Calculated properties

Task: estimate the DFT (PBEsol) result for a (001)-oriented orthorhombic F2Pb surface (11.5 Å thick film).
Answer: electron affinity 2.14 eV

Task: estimate the HSE06@PBE result for a (0001)-oriented ordered Si0.5Sn0.5 surface (R-3m) (slab thickness 6.9 Å, H-passivated).
Answer: electron affinity 3.61 eV